Calculated properties

formula	case	method	shortest bond from adsorbate Al to surface Ni [Å]	shortest bond from adsorbate Al to surface Al [Å]
atomic Al adsorbed on Al/Ni-terminated NiAl(110) precovered with 5.3 Al(CH3) per nm²	0.94 nm² cell	rev-vdW-DF2	2.41	2.85